Calculations on Ba₂ScTaS₆ (R-3m, No. 166) with r²SCAN yield a ρ of 4.68 g/cm3.
With r²SCAN, we obtain for ZrZn8 (I4/mmm) (remark: elastically unstable) a ρ of 7.49 g/cm3.